First-principles data

* PbInRh₃S₂ (R-3m, no. 166): r²SCAN+rVV10 b-axis plasma frequency 0.56 eV, intraband plasma frequency for c-axis polarisation 0.30 eV, free-carrier plasma frequency along the direction where it is highest 0.56 eV